Computed values

| crystal | space group | system | functional | result |
|---|---|---|---|---|
| MnCoNi2 | Pmmm | -0.8% uniaxial strain along [100] | DFT-PBEsol | a-axis lattice constant 2.442 Å; b 3.521 Å; lattice constant c 4.937 Å; theoretical density 9.047 g/cm^3; mean NN distance 2.428 Å; shortest Ni nearest-neighbour distance 2.415 Å |
| SnSi4C5 | I-4 | - | MACE-MPA-0 (machine-learned potential) | formation energy 0.0 eV/atom |